Computed values

* YAg2Si2 [I4/mmm]: r²SCAN resistivity from phonons at 300 K (in the basal plane) 11.50 μΩ cm, resistivity from phonons at 300 K (along c) 12.26 μΩ cm, electron-phonon coupling constant λ 0.205, electrons' mean free path at 300 K 19.38 nm
* Hf2CoN [Cmcm], -0.8% uniaxial strain along [010]: rVV10 density of states within about 0.2 eV of the Fermi level 0.706 states/eV per atom
* Mg2La2Ag2Si3Ge [C2]: SevenNet-0 (machine-learned potential) bulk modulus 76 GPa
* MgZrCu4 [F-43m]: PBEsol resistivity at 300 K 25.7 μΩ cm